Calculated properties

rhombohedral RbAlSbH (11-20) (R3m, no. 160), d_slab = 4.4 Å by PBEsol → calculated band gap 1.7 eV
MnCo5Ga2 (I4/mmm), (100) surface, 6.0 Å film by HSE06 → density of states within about 0.2 eV of the Fermi level 0.230 states/eV per atom, spin polarisation near the Fermi level 14.25 %, largest spin moment on one atom 4.045 μB
hexagonal Ti3Cu4Ge2 (10-10) (P-62m, no. 189), d_slab = 15.9 Å by HSE06 (remark: doubtful: it includes the strain energy of another functional's geometry) → surface energy 2.1 J/m2
tetragonal HfZrN2O (I4mm, no. 107), neutral vacant Zr site (VZr), periodic cell with 25 atoms by rev-vdW-DF2 (remark: doubtful: the moment doesn't fit the electron count, so bands are partly filled on this k-mesh) → calculated widest gap near the Fermi level 1.967 eV, calculated gap between filled and empty levels 0.000 eV
orthorhombic Y2ZnAl (Amm2, no. 38), Li-on-Zn substitution (LiZn), site fraction 1/6 by PBEsol → density of states within about 0.4 eV of the Fermi level 1.034 states/eV per atom
orthorhombic RbNbS3 (010) (Cmc2_1, no. 36), d_slab = 18.2 Å by HSE06 → calculated band gap 0.4 eV
monoclinic Sr2Zr3O8 (C2/m, no. 12), S-on-O substitution (SO) (site 1 of 3), site fraction 1/16 by r²SCAN → substitution energy 2.8 eV
rhombohedral Cd3HgS3Se (R3m, no. 160), Bi-on-Hg substitution (BiHg), site fraction 1/4 by PBEsol → calculated widest gap near the Fermi level 0.667 eV, calculated gap between filled and empty levels 0.000 eV
Ga2PAs (P21/m), neutral As vacancy, 32-atom cell by PBEsol+D3 → calculated gap between filled and empty levels 0.000 eV
HfCu4Zn (F-43m) by BLYP → density of states within about 0.4 eV of the Fermi level 0.300 states/eV per atom
tetragonal Sr2MgGa7 (P-4m2, no. 115), neutral vacant Ga site (VGa) (site 4 of 5), periodic cell with 30 atoms by HSE06 → density of states within about 0.4 eV of the Fermi level 0.274 states/eV per atom
tetragonal ordered LaSe0.8S0.2 (110) (I4/mmm, no. 139), d_slab = 6.0 Å by mBEEF → calculated band gap 0.0 eV
monoclinic Hf4ZrS4Se6 (Cm, no. 8) by mTASK → hole mass (harmonic mean over directions) 0.337 m_e
NbNi4Ag (F-43m) by PBEsol → density of states within about 0.4 eV of the Fermi level 0.747 states/eV per atom, shear modulus (Hill average) 103.4 GPa, Young's modulus (Hill average) 268.4 GPa, elastic constant C11 335.0 GPa, elastic constant C12 164.2 GPa, elastic constant C44 117.5 GPa
rhombohedral Mn3Fe3Ni (R3m, no. 160) by TM → density of states within about 0.4 eV of the Fermi level 1.002 states/eV per atom, spin polarisation near the Fermi level 13.03 %, largest spin moment on one atom 3.187 μB
A15 Ta3Sn, Li-on-Sn substitution (LiSn), site fraction 1/8 by r²SCAN → density of states within about 0.4 eV of the Fermi level 1.011 states/eV per atom